DFT results

copper gallium ditelluride (space group P3m1); r2SCAN + SOC (remark: The undoped crystal's own electrons and holes change the coefficient by 10 μV/K or more up to 10²⁰ per cm³ at 300 K, up to 10²¹ at 600 K and up to 10²¹ at 900 K, and the second set's often at heavier doping and lower temperature too. Those values, of which some even have their sign reversed, hang on the overlap, and on giving electrons and holes the same relaxation time. r2SCAN can close a real gap); Seebeck coefficient at zero doping and 300 K with 1/τ(E) ∝ DOS(E) -20 μV K⁻¹; Seebeck coefficient at zero doping and 600 K with 1/τ(E) ∝ DOS(E) -17 μV K⁻¹; Seebeck coefficient at zero doping and 900 K with 1/τ(E) ∝ DOS(E) -16 μV K⁻¹